We ran B2GP-PLYP-D3(BJ)//ωB97X-D3(BJ) on the gas-phase dissociative ionization e⁻ + MoO2(NMe2)2 → MoO(NMe2)2⁺ + O + 2 e⁻ (remark: not checked against measurements) and found that its thermochemical threshold E_th(0 K) is 13.03 eV. When the gas-phase ion-pair formation e⁻ + RhCl3 → RhCl2⁺ + Cl⁻ + e⁻ is calculated with B2GP-PLYP-D3(BJ)//ωB97X-D3(BJ) (remark: not checked against measurements; a ground state's spin is unsure), the thermochemical threshold E_th(0 K) is 8.64 eV. When the gas-phase dissociative electron attachment e⁻ + Cu(allyl)2 → Cu(allyl)⁻ (rearranged) + allyl is calculated with PBE0-D3(BJ)//ωB97X-D3(BJ) (remark: not checked against measurements), the thermochemical threshold E_th(0 K) is 0.81 eV. When the gas-phase dissociative electron attachment e⁻ + SnMeCl2 → SnCl2⁻ + CH3 is calculated with CCSD(T)//ωB97X-D3(BJ) (remark: not checked against measurements), the thermochemical threshold E_th(0 K) is -0.66 eV. We ran r2SCAN-D4//ωB97X-D3(BJ) on the gas-phase dissociative electron attachment e⁻ + NiHCl → NiCl + H⁻ (remark: not checked against measurements) and found that its thermochemical threshold E_th(0 K) is 2.03 eV. We ran r2SCAN-D4//ωB97X-D3(BJ) on the gas-phase dissociative electron attachment e⁻ + SiMe3I → SiMe3 + I⁻ (remark: not checked against measurements) and found that its thermochemical threshold E_th(0 K) is 0.42 eV. We ran r2SCAN-D4//ωB97X-D3(BJ) on the gas-phase dissociative ionization e⁻ + SMe → CH3⁺ + S + 2 e⁻ (parent molecule: methanethiyl radical) (remark: not checked against measurements) and found that its thermochemical threshold E_th(0 K) is 13.20 eV. We ran CCSD(T)//ωB97X-D3(BJ) on the gas-phase ion-pair formation e⁻ + Si(iPr)F3 → Si(iPr)F2⁺ + F⁻ + e⁻ (remark: not checked against measurements) and found that its thermochemical threshold E_th(0 K) is 11.14 eV. When the dipolar dissociation (DD) channel e + SeO2F2 → F⁻ + [SeO2F]⁺ + e (gas phase, rearranged cation) is calculated with r2SCAN-D4//ωB97X-D3(BJ) (remark: not checked against measurements), the thermochemical threshold E_th(0 K) is 10.89 eV. When the gas-phase EI fragmentation pathway IrO2Br + e⁻ → IrO2 + Br⁺ + 2e⁻ is calculated with PBE0-D3(BJ)//ωB97X-D3(BJ) (remark: not checked against measurements), the thermochemical threshold E_th(0 K) is 14.80 eV. When the gas-phase dissociative electron attachment e⁻ + CaCl2 → CaCl⁻ + Cl is calculated with B2GP-PLYP-D3(BJ)//ωB97X-D3(BJ) (remark: not checked against measurements), the thermochemical threshold E_th(0 K) is 3.65 eV. We ran r2SCAN-D4//ωB97X-D3(BJ) on the gas-phase dissociative ionization e⁻ + MoMeF2 → MoMeF⁺ + F + 2 e⁻ (remark: not checked against measurements) and found that its thermochemical threshold E_th(0 K) is 13.59 eV. When dissociative ionization of gaseous Si(NSi2H6) by electron impact yielding Si⁺ + NSi2H6 + 2 e⁻ is calculated with r2SCAN-D4//ωB97X-D3(BJ) (remark: not checked against measurements), the thermochemical threshold E_th(0 K) is 12.63 eV. When the reaction HfHF2(g) + e⁻ → HfHF⁺(g) + F(g) + 2e⁻ is calculated with CCSD(T)//ωB97X-D3(BJ) (remark: not checked against measurements), the thermochemical threshold E_th(0 K) is 14.22 eV. We ran r2SCAN-D4//ωB97X-D3(BJ) on gas-phase negative ion formation via e⁻ + SbF5 → SbF4⁻ + F (remark: not checked against measurements) and found that its thermochemical threshold E_th(0 K) is -0.32 eV. We ran ωB97M-V//ωB97X-D3(BJ) on the gas-phase dissociative electron attachment e⁻ + Pd(allyl)2 → Pd(allyl) + allyl⁻ (remark: not checked against measurements) and found that its thermochemical threshold E_th(0 K) is 2.38 eV. When the gas-phase DEA reaction RhH(PF3)2 + e⁻ → Rh(PF3)2 + H⁻ is calculated with B2GP-PLYP-D3(BJ)//ωB97X-D3(BJ) (remark: not checked against measurements), the thermochemical threshold E_th(0 K) is 2.22 eV. We ran PBE0-D3(BJ)//ωB97X-D3(BJ) on the gas-phase ion-pair formation e⁻ + PH2(NHtBu) → PH2⁻ + NHtBu⁺ (rearranged) + e⁻ (remark: not checked against measurements) and found that its thermochemical threshold E_th(0 K) is 6.75 eV. When the gas-phase ion-pair formation e⁻ + ZnMeI → ZnI⁻ + CH3⁺ + e⁻ is calculated with PBE0-D3(BJ)//ωB97X-D3(BJ) (remark: not checked against measurements), the thermochemical threshold E_th(0 K) is 10.71 eV. When the gas-phase DEA reaction AlBr2I + e⁻ → AlBr2 + I⁻ is calculated with PBE0-D3(BJ)//ωB97X-D3(BJ) (remark: not checked against measurements), the thermochemical threshold E_th(0 K) is 0.37 eV. We ran ωB97M-V//ωB97X-D3(BJ) on gas-phase negative ion formation via e⁻ + CF3CHFCHF2 → CHF2CFCF3⁻ + H (parent molecule: 1,1,1,2,3,3-hexafluoropropane) (remark: not checked against measurements) and found that its thermochemical threshold E_th(0 K) is 1.93 eV. We ran CCSD(T)//ωB97X-D3(BJ) on the gas-phase dissociative ionization e⁻ + SiMeCl2 → SiCl2 + CH3⁺ + 2 e⁻ (remark: not checked against measurements) and found that its thermochemical threshold E_th(0 K) is 11.80 eV. When the reaction CrOF2(g) + e⁻ → CrF2⁺(g) + O(g) + 2e⁻ is calculated with CCSD(T)//ωB97X-D3(BJ) (remark: not checked against measurements; some of this molecule's thresholds have a large triples correction), the thermochemical threshold E_th(0 K) is 14.98 eV. When the gas-phase dissociative electron attachment e⁻ + InH(NMe2) → In(NMe2) + H⁻ is calculated with PBE0-D3(BJ)//ωB97X-D3(BJ) (remark: not checked against measurements), the thermochemical threshold E_th(0 K) is 0.47 eV. We ran PBE0-D3(BJ)//ωB97X-D3(BJ) on the formation of [ZrCl3]⁻ together with rearranged [NC4H8]⁺ by electron impact on ZrCl3(NC4H8)(g) (ligand: pyrrolidino) (remark: not checked against measurements; a ground state's spin is unsure) and found that its thermochemical threshold E_th(0 K) is 7.73 eV. We ran B2GP-PLYP-D3(BJ)//ωB97X-D3(BJ) on the gas-phase dissociative electron attachment e⁻ + MeCHO → CH3CO⁻ + H (parent molecule: acetaldehyde) (remark: not checked against measurements) and found that its thermochemical threshold E_th(0 K) is 3.38 eV. We ran B2GP-PLYP-D3(BJ)//ωB97X-D3(BJ) on the reaction SiCl2(PH3)(g) + e⁻ → SiCl(PH3)⁺(g) + Cl(g) + 2e⁻ (remark: not checked against measurements) and found that its thermochemical threshold E_th(0 K) is 10.66 eV. We ran r2SCAN-D4//ωB97X-D3(BJ) on the gas-phase dissociative electron attachment e⁻ + GeCl3(dmp) → GeCl3⁻ + dmp (dmp: 3-dimethylaminopropyl) (remark: not checked against measurements) and found that its thermochemical threshold E_th(0 K) is -0.64 eV. When the gas-phase dissociative electron attachment e⁻ + GaF2Cl → GaF2⁻ + Cl is calculated with B2GP-PLYP-D3(BJ)//ωB97X-D3(BJ) (remark: not checked against measurements), the thermochemical threshold E_th(0 K) is 1.25 eV. When the gas-phase dissociative ionization e⁻ + BMe2(NH2) → BMe(NH2) + CH3⁺ + 2 e⁻ is calculated with CCSD(T)//ωB97X-D3(BJ) (remark: not checked against measurements), the thermochemical threshold E_th(0 K) is 14.22 eV. When the gas-phase dissociative ionization e⁻ + pyrrole → C4H4N⁺ (SMILES C1=C[N]C=C1) + H + 2 e⁻ is calculated with ωB97M-V//ωB97X-D3(BJ) (remark: a ground state's spin is unsure), the thermochemical threshold E_th(0 K) is 13.05 eV. When the gas-phase ion-pair formation e⁻ + InMe(SiH3) → In(SiH3)⁺ + CH3⁻ + e⁻ is calculated with CCSD(T)//ωB97X-D3(BJ) (remark: not checked against measurements), the thermochemical threshold E_th(0 K) is 8.33 eV.